Calculated properties

BAl2P2As [Imm2, orthorhombic], (100) facet, d_slab = 3.7 Å / PBEsol / surface energy per unit area: 0.78 J m-2
InI [Cmcm], (010) surface, 12.4 Å film / r²SCAN / mean nearest-neighbour distance: 3.205 Å / film thickness measured between the outermost atomic centers: 10.11 Å / separation of the closest pair of atoms: 3.189 Å
AuPt [P4/mmm], (110) surface, 11.9 Å film / PBEsol / DOS within ~0.2 eV of EF: 0.917 states/eV per atom
Ge2SiC [P3m1, trigonal], (11-20) facet, d_slab = 7.0 Å / r²SCAN (remark: doubtful: it includes the strain energy of another functional's geometry) / surface energy per unit area: 0.50 J m-2
alpha-Ta, Ta_i× defect, supercell size: 32 atoms / PBEsol / DOS within ~0.4 eV of EF: 1.025 states/eV per atom
TaMoC2 [P-6m2], (11-20) surface, 8.9 Å film / PBEsol / DOS within ~0.2 eV of EF: 0.549 states/eV per atom
Ni2Cu5 [R-3m, rhombohedral] / PBE / magnetic moment per atom: 0.07 μ_B/atom
SrCuSb [P6_3/mmc, hexagonal], Se_Sb defect, 1/8 substitution / PBE (remark: doubtful) / DOS within ~0.4 eV of EF: 0.248 states/eV per atom
ordered BiSbSe1.5Te0.25S1.25 [Pm, monoclinic] / PBEsol+D3 (remark: doubtful) / hole conductivity effective mass (directional harmonic mean): 0.574 mₑ
ordered Ge0.5Si0.5O2 [P2_1/c, monoclinic], (010) facet, d_slab = 8.7 Å / revPBE+D3 / electron affinity: 5.36 eV
ordered Hf0.5Zr0.5N [P-3m1, trigonal], Bi_Hf defect, 1/8 substitution / rev-vdW-DF2 / DOS within ~0.4 eV of EF: 0.260 states/eV per atom
quartz-type GeO2, (0001) facet, d_slab = 7.6 Å / RPBE / electron affinity: 5.07 eV